Relaxed structures from a DFT study of O on As's site at the coherent twin boundary on (111) in BAs (F-43m); a rotation twin

They can include metastable forms, forms that only their symmetry keeps from distorting, and reference structures, such as a clean host or a free molecule. Many lattices were held, and may come from another functional. Learned potentials proposed many of the starting structures, and made any amorphous part.

A periodic cell with the fault and a point defect at one site (143 As, 144 B and 1 O atoms, charge +1), relaxed in r2SCAN:
288
Lattice="10.1538 -5.8623 0 0 11.7246 0 0 0 33.2042" pbc="T T T"
As 5.077 -2.931 2.046
As 8.461 -2.931 2.046
As 0 0 2.046
As 3.385 0 2.046
As 6.769 0 2.046
As 1.692 2.932 2.046
As 5.077 2.932 2.046
As 8.462 2.932 2.046
As 0 5.863 2.046
As 3.385 5.863 2.046
As 6.769 5.863 2.046
As 1.692 8.794 2.046
B 6.769 -3.908 2.736
B 1.692 -0.977 2.736
B 5.077 -0.977 2.736
B 8.461 -0.976 2.736
B 0 1.955 2.736
B 3.385 1.954 2.735
B 6.77 1.955 2.736
B 1.692 4.886 2.736
B 5.077 4.886 2.736
B 8.462 4.886 2.736
B 0 7.817 2.736
B 3.385 7.816 2.736
As 6.769 -3.908 4.808
As 1.692 -0.978 4.807
As 5.077 -0.978 4.807
As 8.461 -0.976 4.808
As -0.001 1.955 4.807
As 3.385 1.954 4.806
As 6.77 1.955 4.807
As 1.691 4.886 4.807
As 5.078 4.886 4.807
As 8.462 4.886 4.808
As 0 7.817 4.808
As 3.385 7.816 4.808
B 8.462 -4.885 5.499
B 3.385 -1.955 5.497
B 6.769 -1.954 5.499
B 1.692 0.977 5.495
B 5.078 0.977 5.495
B 8.462 0.978 5.499
B -0.001 3.909 5.497
B 3.385 3.909 5.495
B 6.771 3.909 5.497
B 1.692 6.84 5.499
B 5.077 6.84 5.499
B 0 9.771 5.499
As 8.46 -4.884 7.57
As 6.769 -1.956 7.57
As 10.151 -1.952 7.568
As 1.691 0.976 7.564
As 5.079 0.976 7.564
As 8.463 0.978 7.57
As 3.385 3.91 7.564
As 6.773 3.91 7.568
As 1.691 6.84 7.57
As 5.079 6.84 7.57
As 0 9.769 7.57
As 3.385 9.767 7.568
B 3.385 -0.002 8.249
B 1.69 2.932 8.249
B 5.079 2.933 8.249
B 5.077 -2.932 8.265
B 8.461 -2.931 8.265
B 0 0 8.257
B 6.77 0 8.257
B 8.462 2.931 8.265
B 0 5.863 8.265
B 3.385 5.863 8.257
B 6.77 5.863 8.265
B 1.692 8.793 8.265
As 3.385 -0.008 10.341
As 1.686 2.935 10.341
As 5.084 2.935 10.341
As 8.46 -2.931 10.361
As 6.777 -0.005 10.353
As 8.463 2.931 10.361
As -0.001 5.863 10.361
As 3.385 5.871 10.353
As 6.771 5.863 10.361
As 10.147 5.858 10.353
As 1.692 8.792 10.361
As 5.078 8.792 10.361
B 1.695 0.978 11.01
B 5.075 0.978 11.01
B 3.385 3.905 11.01
B 8.463 -4.884 11.063
B 6.767 -1.955 11.063
B 10.152 -1.953 11.056
B 8.461 0.979 11.062
B 6.772 3.909 11.056
B 1.691 6.837 11.063
B 5.078 6.837 11.063
B 0.003 9.77 11.063
B 3.385 9.768 11.056
As 8.464 -4.886 13.135
As 3.385 -1.955 13.126
As 6.768 -1.953 13.135
As 1.67 0.963 13.103
As 5.101 0.963 13.102
As 8.46 0.977 13.135
As 0.001 3.908 13.126
As 3.385 3.934 13.102
As 6.77 3.908 13.126
As 1.694 6.837 13.135
As 5.077 6.837 13.135
As 0.002 9.772 13.135
B 3.385 1.953 13.42
B 6.77 -3.909 13.826
B 1.703 -0.973 13.822
B 5.067 -0.973 13.822
B 8.463 -0.979 13.825
B 0.009 1.96 13.822
B 6.761 1.96 13.822
B 1.692 4.873 13.822
B 5.078 4.873 13.822
B 8.46 4.884 13.825
B 0 7.816 13.826
B 3.385 7.817 13.825
As 6.77 -3.909 15.894
As 8.476 -0.986 15.895
As 1.722 -0.877 15.895
As 5.048 -0.877 15.894
As 0.102 1.928 15.894
As 6.668 1.928 15.894
As 1.765 4.809 15.894
As 5.005 4.809 15.894
As 8.448 4.876 15.895
As 0 7.815 15.894
As 3.385 7.832 15.895
O 3.385 1.953 16.325
B 5.058 -2.881 16.588
B 8.516 -2.941 16.588
B 6.78 -0.007 16.586
B 3.385 0.305 16.613
B 1.958 2.777 16.613
B 4.812 2.778 16.613
B 8.408 2.922 16.588
B 0.035 5.819 16.588
B 6.735 5.819 16.588
B 3.385 5.874 16.586
B 10.143 5.855 16.586
B 1.712 8.843 16.588
As 5.076 -2.921 18.656
As 8.472 -2.937 18.655
As 0 -0.001 18.662
As 3.385 0.034 18.68
As 6.769 -0.001 18.662
As 1.723 2.913 18.68
As 5.047 2.913 18.68
As 8.452 2.925 18.655
As 0.009 5.855 18.655
As 3.385 5.861 18.662
As 6.76 5.855 18.655
As 1.693 8.803 18.656
B 6.774 -1.955 19.344
B 3.385 -1.943 19.336
B 8.464 0.971 19.344
B 0.011 3.901 19.336
B 6.759 3.901 19.336
B 10.149 3.907 19.344
B 1.695 6.843 19.344
B 5.074 6.843 19.344
B 8.459 6.834 19.344
B 1.688 0.974 19.382
B 5.081 0.974 19.382
B 3.385 3.912 19.382
As 6.772 -1.956 21.419
As 3.385 -1.946 21.417
As 1.689 0.974 21.442
As 5.081 0.974 21.443
As 8.464 0.974 21.419
As 0.007 3.903 21.417
As 3.385 3.912 21.442
As 6.762 3.903 21.417
As 10.151 3.906 21.419
As 1.693 6.842 21.419
As 5.077 6.842 21.419
As 8.459 6.837 21.419
B 6.769 -3.909 22.109
B 10.15 -3.91 22.115
B 5.079 -0.981 22.115
B 8.466 -0.98 22.105
B 3.384 1.953 22.122
B 6.773 1.952 22.115
B 1.691 4.888 22.115
B 5.078 4.888 22.115
B 8.457 4.882 22.105
B 0 7.816 22.109
B 3.384 7.82 22.105
B 1.69 10.744 22.115
As 6.769 -3.909 24.182
As 10.151 -3.908 24.185
As 5.078 -0.98 24.185
As 8.463 -0.979 24.179
As 3.385 1.954 24.189
As 6.772 1.954 24.185
As 1.69 4.887 24.185
As 5.079 4.887 24.185
As 8.46 4.884 24.179
As 0 7.816 24.182
As 3.385 7.818 24.179
As 1.692 10.744 24.185
B 8.46 -2.931 24.873
B 3.384 -0.002 24.874
B 6.77 -0.001 24.871
B 10.153 0 24.873
B 1.691 2.932 24.874
B 5.078 2.932 24.874
B 8.463 2.931 24.873
B 3.384 5.863 24.871
B 6.77 5.863 24.873
B 10.152 5.861 24.871
B 1.692 8.792 24.873
B 5.077 8.792 24.873
As 8.461 -2.931 26.966
As -0.001 -0.001 26.965
As 3.384 -0.001 26.967
As 6.77 -0.001 26.965
As 1.691 2.931 26.967
As 5.077 2.931 26.967
As 8.462 2.931 26.966
As -0.001 5.862 26.966
As 3.384 5.863 26.965
As 6.77 5.863 26.966
As 1.692 8.792 26.966
As 5.077 8.792 26.966
B 6.769 -3.908 27.661
B 1.692 -0.978 27.66
B 5.077 -0.978 27.66
B 8.461 -0.977 27.66
B -0.001 1.954 27.66
B 3.385 1.954 27.66
B 6.77 1.954 27.66
B 1.692 4.886 27.66
B 5.077 4.886 27.66
B 8.462 4.885 27.66
B 0 7.816 27.66
B 3.385 7.816 27.66
As 6.769 -3.908 29.729
As 1.692 -0.977 29.728
As 5.077 -0.977 29.728
As 8.461 -0.977 29.729
As 0 1.954 29.728
As 3.384 1.954 29.728
As 6.769 1.954 29.728
As 1.692 4.885 29.728
As 5.077 4.885 29.728
As 8.461 4.885 29.729
As 0 7.816 29.729
As 3.385 7.816 29.729
B 8.462 -4.885 30.418
B 3.385 -1.954 30.417
B 6.769 -1.954 30.418
B 1.692 0.977 30.417
B 5.077 0.977 30.417
B 8.462 0.977 30.418
B 0 3.908 30.417
B 3.385 3.908 30.417
B 6.769 3.908 30.417
B 1.692 6.839 30.418
B 5.077 6.839 30.418
B 0 9.77 30.418
As 8.462 -4.885 32.489
As 3.385 -1.954 32.489
As 6.769 -1.954 32.489
As 1.692 0.977 32.489
As 5.077 0.977 32.489
As 8.461 0.977 32.489
As 0 3.908 32.489
As 3.385 3.908 32.489
As 6.769 3.908 32.489
As 1.692 6.839 32.489
As 5.077 6.839 32.489
As 0 9.771 32.489
B 5.077 -2.931 33.179
B 8.462 -2.931 33.179
B 0 0 33.179
B 3.385 0 33.178
B 6.769 0 33.179
B 1.692 2.931 33.178
B 5.077 2.931 33.178
B 8.462 2.931 33.179
B 0 5.863 33.179
B 3.385 5.863 33.179
B 6.769 5.863 33.178
B 1.692 8.794 33.179

A periodic cell with the fault and a point defect at one site (143 As, 144 B and 1 O atoms, charge +1), relaxed in r2SCAN:
288
Lattice="10.1538 -5.8623 0 0 11.7246 0 0 0 33.2042" pbc="T T T"
As 8.466 -2.935 2.058
As 3.389 -0.004 2.056
As 6.774 -0.004 2.057
As 1.697 2.927 2.056
As 5.082 2.927 2.056
As 8.466 2.927 2.058
As 0.005 5.859 2.058
As 3.389 5.859 2.057
As 6.774 5.858 2.058
As 1.697 8.79 2.058
As 5.082 8.79 2.058
As 0.004 11.721 2.057
B 1.698 -0.98 2.748
B 5.082 -0.981 2.748
B 8.468 -0.981 2.749
B 0.006 1.95 2.748
B 3.39 1.95 2.747
B 6.775 1.95 2.749
B 1.698 4.881 2.748
B 5.082 4.881 2.749
B 8.467 4.881 2.749
B 3.39 7.812 2.749
B 0.006 7.813 2.751
B 6.775 7.812 2.751
As 1.7 -0.982 4.823
As 5.085 -0.983 4.823
As 8.47 -0.983 4.823
As 0.008 1.948 4.822
As 3.392 1.948 4.822
As 6.777 1.948 4.823
As 1.701 4.879 4.822
As 5.084 4.879 4.823
As 8.469 4.879 4.824
As 0.009 7.811 4.827
As 3.393 7.811 4.824
As 6.777 7.809 4.827
B 8.473 -4.893 5.517
B 3.393 -1.959 5.515
B 6.778 -1.96 5.514
B 1.701 0.972 5.514
B 5.085 0.971 5.514
B 8.47 0.971 5.515
B 0.01 3.901 5.514
B 3.393 3.901 5.515
B 6.777 3.901 5.515
B 1.703 6.832 5.517
B 5.083 6.831 5.518
B 0.009 9.767 5.518
As 8.476 -4.893 7.591
As 3.394 -1.96 7.587
As 6.778 -1.961 7.586
As 1.705 0.971 7.589
As 5.086 0.97 7.588
As 8.471 0.97 7.587
As 0.012 3.899 7.586
As 3.395 3.898 7.589
As 6.778 3.9 7.587
As 1.706 6.829 7.591
As 5.085 6.828 7.592
As 0.013 9.767 7.592
B 8.473 -2.938 8.276
B 0.021 -0.002 8.294
B 3.394 -0.005 8.284
B 6.777 -0.006 8.281
B 1.706 2.922 8.287
B 5.085 2.923 8.284
B 8.473 2.925 8.278
B 3.396 5.843 8.294
B 0.011 5.853 8.276
B 6.782 5.855 8.279
B 1.704 8.784 8.28
B 5.086 8.785 8.277
As 8.476 -2.939 10.367
As 0.03 0.001 10.401
As 3.4 -0.005 10.382
As 6.78 -0.007 10.377
As 1.71 2.92 10.387
As 5.088 2.919 10.382
As 8.475 2.926 10.369
As 3.399 5.835 10.401
As 0.014 5.853 10.367
As 6.784 5.854 10.372
As 1.707 8.784 10.372
As 5.088 8.784 10.369
B 8.478 -4.891 11.07
B 3.397 -1.962 11.067
B 6.784 -1.966 11.061
B 1.737 0.988 11.118
B 5.083 0.972 11.08
B 8.478 0.969 11.062
B 0.013 3.9 11.066
B 3.397 3.863 11.118
B 6.782 3.9 11.067
B 1.705 6.827 11.07
B 5.09 6.829 11.069
B 0.014 9.763 11.069
As 8.477 -4.894 13.134
As 3.397 -1.958 13.131
As 6.789 -1.971 13.123
As 8.486 0.969 13.124
As 0.01 3.903 13.132
As 6.779 3.9 13.131
As 1.707 6.831 13.134
As 5.087 6.834 13.131
As 0.01 9.765 13.131
As 1.748 0.986 13.23
As 5.111 0.958 13.155
As 3.405 3.856 13.23
B 5.106 -0.998 13.809
B 8.472 -0.983 13.818
B 6.802 1.939 13.809
B 0.013 1.958 13.829
B 1.696 4.872 13.829
B 5.083 4.885 13.821
B 8.469 4.878 13.82
B 0.014 7.812 13.82
B 3.395 7.814 13.82
B 6.78 7.806 13.819
B 1.696 10.742 13.821
B 3.498 1.889 14.1
O 3.74 1.749 15.748
As 10.114 -3.914 15.889
As 5.094 -0.957 15.866
As 8.456 -0.974 15.887
As 1.731 -0.879 15.87
As 6.761 1.93 15.866
As 10.151 1.996 15.884
As 5.012 4.803 15.87
As 1.677 4.924 15.889
As 8.45 4.888 15.887
As 3.377 7.826 15.887
As 6.732 7.799 15.883
B 3.485 0.25 16.43
B 4.91 2.719 16.43
B 10.147 -5.854 16.591
B 5.054 -2.913 16.583
B 8.412 -2.919 16.6
B 6.777 -0.005 16.578
B 10.118 0.038 16.601
B 8.434 2.943 16.584
B 6.729 5.819 16.583
B 3.375 5.865 16.591
B 1.71 8.85 16.583
B 1.353 3.128 16.721
As 5.055 -2.912 18.645
As 3.382 0.087 18.573
As 5 2.891 18.574
As 8.435 2.941 18.646
As 6.739 5.863 18.644
As 1.677 8.82 18.644
As 8.427 -2.924 18.662
As 6.754 0.009 18.65
As 10.131 0.027 18.662
As 1.664 2.949 18.688
As 3.366 5.876 18.654
As 10.134 5.873 18.654
B 3.365 -1.905 19.291
B 6.74 -1.939 19.35
B 1.671 0.988 19.333
B 5.059 0.988 19.348
B 3.365 3.922 19.333
B 6.718 3.901 19.291
B 10.13 3.92 19.34
B 8.435 6.842 19.341
B 1.677 6.861 19.341
B 5.056 6.855 19.34
B 10.095 -1.92 19.358
B 8.435 0.995 19.35
As 3.367 -1.919 21.386
As 6.748 -1.943 21.42
As 10.131 -1.941 21.427
As 1.678 0.988 21.41
As 5.06 0.987 21.415
As 8.442 0.99 21.42
As 3.368 3.916 21.411
As 6.731 3.907 21.387
As 10.134 3.918 21.411
As 8.44 6.845 21.413
As 1.677 6.856 21.412
As 5.059 6.853 21.411
B 6.751 -3.898 22.105
B 10.135 -3.901 22.101
B 1.673 -0.964 22.097
B 5.057 -0.962 22.104
B 8.436 -0.963 22.109
B 3.369 1.964 22.103
B 6.747 1.965 22.105
B 10.137 1.966 22.105
B 1.676 4.898 22.101
B 5.057 4.896 22.097
B 8.433 4.887 22.087
B 3.368 7.841 22.087
As 6.756 -3.901 24.177
As 10.14 -3.901 24.175
As 1.679 -0.969 24.172
As 5.062 -0.968 24.177
As 8.447 -0.968 24.18
As 3.371 1.963 24.176
As 6.755 1.964 24.177
As 10.141 1.963 24.177
As 1.68 4.894 24.175
As 5.064 4.894 24.172
As 8.442 4.889 24.167
As 3.373 7.832 24.167
B 5.064 -2.922 24.867
B 8.448 -2.924 24.867
B 3.37 0.009 24.867
B 6.754 0.01 24.868
B 10.142 0.008 24.868
B 1.68 2.939 24.866
B 5.063 2.94 24.867
B 8.448 2.938 24.867
B 3.373 5.874 24.86
B 6.756 5.869 24.865
B 10.138 5.868 24.86
B 1.68 8.803 24.865
As 5.069 -2.926 26.962
As 8.454 -2.927 26.963
As 3.376 0.005 26.963
As 6.76 0.006 26.964
As 10.147 0.005 26.964
As 1.684 2.936 26.962
As 5.069 2.937 26.963
As 8.454 2.936 26.963
As 3.377 5.869 26.959
As 6.762 5.867 26.962
As 10.145 5.866 26.959
As 1.685 8.798 26.961
B 6.762 -3.904 27.658
B 10.147 -3.905 27.657
B 1.684 -0.973 27.656
B 5.069 -0.972 27.658
B 8.454 -0.972 27.658
B 3.378 1.959 27.658
B 6.762 1.959 27.659
B 10.147 1.959 27.657
B 1.686 4.89 27.657
B 5.07 4.891 27.657
B 8.454 4.889 27.658
B 3.378 7.821 27.658
As 6.766 -3.907 29.73
As 10.151 -3.907 29.729
As 1.689 -0.976 29.729
As 5.074 -0.976 29.73
As 8.459 -0.976 29.73
As 3.382 1.956 29.73
As 6.767 1.956 29.73
As 10.151 1.956 29.729
As 1.69 4.887 29.729
As 5.074 4.887 29.729
As 8.459 4.887 29.73
As 3.382 7.817 29.73
B 8.46 -4.884 30.42
B 3.382 -1.953 30.42
B 6.767 -1.953 30.421
B 10.152 -1.953 30.42
B 1.691 0.978 30.419
B 5.075 0.978 30.42
B 8.46 0.978 30.42
B 3.383 3.909 30.42
B 6.767 3.91 30.42
B 10.152 3.909 30.42
B 1.69 6.841 30.42
B 5.075 6.841 30.421
As 8.463 -4.887 32.495
As 3.386 -1.956 32.495
As 6.771 -1.956 32.496
As 1.694 0.975 32.494
As 5.079 0.976 32.495
As 8.463 0.976 32.495
As 0.001 3.907 32.495
As 3.386 3.907 32.495
As 6.771 3.907 32.496
As 1.694 6.838 32.495
As 5.078 6.838 32.495
As 0.001 9.769 32.495
B 5.079 -2.933 33.187
B 8.464 -2.933 33.187
B 0.002 -0.002 33.186
B 3.387 -0.002 33.185
B 6.772 -0.002 33.187
B 1.695 2.929 33.185
B 5.079 2.93 33.186
B 8.464 2.929 33.187
B 0.002 5.861 33.187
B 3.387 5.861 33.187
B 6.771 5.861 33.187
B 1.694 8.792 33.187

A periodic cell with the fault and a point defect at one site (143 As, 144 B and 1 O atoms, charge +1), relaxed in r2SCAN:
288
Lattice="10.1538 -5.8623 0 0 11.7246 0 0 0 33.2042" pbc="T T T"
As 8.461 -2.943 2.055
As 3.384 -0.011 2.054
As 6.769 -0.011 2.055
As 1.692 2.92 2.054
As 5.076 2.92 2.054
As 8.461 2.919 2.055
As -0.001 5.851 2.054
As 3.384 5.852 2.054
As 6.768 5.851 2.054
As 10.153 5.851 2.054
As 1.692 8.783 2.055
As 5.076 8.783 2.055
B 5.076 -0.989 2.745
B 8.461 -0.99 2.745
B 0 1.942 2.745
B 3.384 1.942 2.745
B 6.768 1.942 2.745
B 1.692 4.873 2.745
B 5.076 4.873 2.745
B 8.46 4.873 2.745
B 0 7.804 2.746
B 3.384 7.804 2.746
B 6.768 7.804 2.746
B 1.692 10.736 2.745
As 5.076 -0.993 4.819
As 8.462 -0.995 4.819
As 0 1.937 4.818
As 3.384 1.937 4.819
As 6.768 1.937 4.818
As 1.693 4.868 4.819
As 5.075 4.868 4.819
As 8.46 4.868 4.819
As 0.001 7.798 4.821
As 3.384 7.799 4.82
As 6.767 7.798 4.821
As 1.692 10.731 4.819
B 6.769 -1.972 5.51
B 1.692 0.96 5.51
B 5.076 0.96 5.51
B 8.461 0.958 5.509
B 0.002 3.89 5.51
B 3.384 3.89 5.511
B 6.767 3.89 5.51
B 1.694 6.819 5.513
B 5.074 6.819 5.513
B 8.462 6.821 5.509
B 0 9.753 5.509
B 3.384 9.753 5.51
As 6.769 -1.977 7.581
As 1.693 0.956 7.583
As 5.076 0.956 7.583
As 8.46 0.955 7.58
As 0.003 3.886 7.582
As 3.384 3.883 7.585
As 6.766 3.886 7.582
As 1.695 6.813 7.588
As 5.073 6.813 7.588
As 8.463 6.817 7.58
As 0 9.748 7.581
As 3.384 9.748 7.581
B 8.464 -2.954 8.268
B 3.385 -0.022 8.275
B 6.767 -0.022 8.275
B 10.153 -0.022 8.273
B 1.696 2.908 8.282
B 5.073 2.908 8.282
B 8.459 2.909 8.268
B 3.385 5.827 8.293
B 6.77 5.84 8.273
B 1.693 8.768 8.272
B 5.076 8.768 8.272
B 0.003 11.703 8.275
As 8.466 -2.958 10.359
As 3.385 -0.025 10.37
As 6.765 -0.027 10.37
As 1.696 2.9 10.382
As 5.073 2.9 10.382
As 8.457 2.904 10.359
As 0 5.837 10.366
As 3.385 5.81 10.402
As 6.77 5.837 10.366
As 1.694 8.763 10.364
As 5.076 8.763 10.364
As 0.005 11.697 10.37
B 6.775 -1.986 11.051
B 1.699 0.951 11.078
B 5.071 0.951 11.078
B 8.458 0.952 11.058
B 3.385 3.839 11.133
B 0.002 3.883 11.061
B 6.767 3.883 11.061
B 10.148 3.876 11.051
B 1.693 6.808 11.065
B 5.076 6.808 11.065
B 8.465 6.814 11.058
B 3.385 9.743 11.058
As 6.781 -1.993 13.111
As 8.462 0.952 13.125
As 0.002 3.887 13.128
As 6.768 3.887 13.127
As 10.143 3.869 13.111
As 1.697 6.811 13.129
As 5.074 6.811 13.129
As 8.462 6.814 13.125
As 3.385 9.747 13.121
As 1.692 0.933 13.153
As 5.078 0.933 13.153
As 3.385 3.799 13.254
B 5.107 -1.022 13.795
B 8.461 -1 13.812
B 0.001 1.936 13.809
B 6.769 1.936 13.809
B 10.152 1.926 13.812
B 1.695 4.855 13.823
B 5.075 4.855 13.823
B 8.463 4.862 13.812
B 3.385 7.796 13.815
B 6.772 7.788 13.813
B 1.663 10.702 13.795
B 3.384 1.748 14.104
O 3.382 1.494 15.565
As 6.759 -3.892 15.88
As 10.133 -3.92 15.876
As 1.692 -0.958 15.851
As 5.078 -0.957 15.851
As 8.459 -0.967 15.883
As 6.791 1.942 15.876
As 1.698 4.916 15.883
As 5.074 4.915 15.884
As 8.466 4.895 15.883
As 0.011 7.832 15.88
As 3.385 7.829 15.884
B 3.384 0.216 16.297
B 5.068 -2.903 16.577
B 8.44 -2.908 16.594
B 0.006 0.001 16.584
B 6.765 0.001 16.584
B 10.131 0.025 16.597
B 8.485 2.955 16.594
B 3.386 5.881 16.604
B 6.794 5.888 16.597
B 1.703 8.82 16.577
B 1.402 3.103 16.699
B 5.37 3.103 16.699
As 3.386 0.107 18.521
As 5.073 -2.895 18.641
As 1.698 8.83 18.641
As 8.456 -2.908 18.659
As 0.002 0.021 18.65
As 6.77 0.021 18.65
As 10.152 0.035 18.66
As 1.697 2.953 18.68
As 5.075 2.953 18.68
As 8.47 2.954 18.659
As 3.386 5.898 18.663
As 6.773 5.898 18.66
B 3.386 -1.878 19.278
B 6.763 -1.928 19.348
B 1.697 0.996 19.331
B 5.075 0.997 19.331
B 3.386 3.953 19.347
B 1.694 6.877 19.347
B 5.078 6.877 19.347
B 0.008 9.796 19.348
B 8.469 -4.859 19.351
B 10.13 -1.91 19.355
B 8.456 1.003 19.351
B 6.796 3.952 19.355
As 8.465 -4.861 21.421
As 3.386 -1.905 21.378
As 6.768 -1.931 21.419
As 1.697 0.999 21.408
As 5.075 0.999 21.408
As 8.461 1.001 21.421
As 0.001 3.933 21.426
As 3.386 3.933 21.423
As 6.771 3.933 21.426
As 1.694 6.869 21.417
As 5.078 6.869 21.417
As 0.004 9.794 21.418
B 6.771 -3.884 22.109
B 1.696 -0.951 22.1
B 5.075 -0.951 22.1
B 8.457 -0.953 22.109
B 0.005 1.976 22.106
B 3.386 1.975 22.103
B 6.767 1.976 22.106
B 1.694 4.913 22.107
B 5.078 4.913 22.107
B 8.468 4.91 22.109
B 0 7.84 22.109
B 3.386 7.856 22.088
As 6.77 -3.89 24.18
As 1.695 -0.958 24.175
As 5.076 -0.958 24.174
As 8.462 -0.96 24.181
As 0.003 1.972 24.179
As 3.386 1.972 24.177
As 6.768 1.972 24.179
As 1.694 4.905 24.179
As 5.078 4.905 24.179
As 8.463 4.903 24.181
As 0.001 7.835 24.18
As 3.386 7.844 24.168
B 5.077 -2.912 24.867
B 8.463 -2.915 24.87
B 0.003 0.017 24.868
B 3.385 0.017 24.869
B 6.768 0.017 24.868
B 1.694 2.949 24.869
B 5.076 2.949 24.869
B 8.462 2.947 24.87
B 0.001 5.88 24.87
B 3.385 5.885 24.863
B 6.77 5.88 24.87
B 1.693 8.813 24.867
As 5.077 -2.92 26.963
As 8.462 -2.922 26.965
As 0.001 0.01 26.964
As 3.385 0.01 26.964
As 6.768 0.01 26.964
As 1.693 2.942 26.964
As 5.076 2.941 26.964
As 8.461 2.941 26.965
As 0 5.872 26.965
As 3.385 5.875 26.961
As 6.769 5.872 26.965
As 1.693 8.804 26.963
B 6.769 -3.899 27.658
B 1.693 -0.968 27.659
B 5.077 -0.968 27.659
B 8.461 -0.968 27.659
B 0.001 1.963 27.659
B 3.385 1.963 27.659
B 6.769 1.963 27.659
B 1.693 4.895 27.658
B 5.076 4.895 27.658
B 8.462 4.894 27.659
B 0.001 7.826 27.658
B 3.385 7.827 27.658
As 6.769 -3.906 29.73
As 1.692 -0.975 29.73
As 5.076 -0.975 29.73
As 8.461 -0.975 29.73
As 0 1.956 29.73
As 3.384 1.956 29.73
As 6.769 1.956 29.73
As 1.692 4.888 29.729
As 5.076 4.888 29.729
As 8.461 4.888 29.73
As 0 7.819 29.73
As 3.384 7.819 29.73
B 8.461 -4.884 30.42
B 3.384 -1.953 30.42
B 6.769 -1.953 30.42
B 1.692 0.978 30.42
B 5.077 0.978 30.42
B 8.461 0.978 30.42
B 0 3.91 30.419
B 3.384 3.91 30.42
B 6.769 3.91 30.419
B 1.692 6.841 30.42
B 5.076 6.841 30.419
B 0 9.772 30.42
As 6.768 -1.959 32.494
As 1.691 0.972 32.494
As 5.076 0.972 32.494
As 8.461 0.972 32.494
As -0.001 3.903 32.494
As 3.384 3.904 32.494
As 6.769 3.903 32.494
As 1.692 6.835 32.494
As 5.076 6.835 32.494
As 8.461 6.835 32.494
As -0.001 9.766 32.494
As 3.384 9.766 32.494
B 8.461 -2.937 33.184
B 3.384 -0.005 33.184
B 6.769 -0.006 33.185
B 1.692 2.926 33.184
B 5.076 2.926 33.184
B 8.461 2.925 33.185
B 0 5.857 33.184
B 3.384 5.857 33.184
B 6.768 5.857 33.184
B 1.692 8.788 33.185
B 5.076 8.788 33.185
B -0.001 11.719 33.184
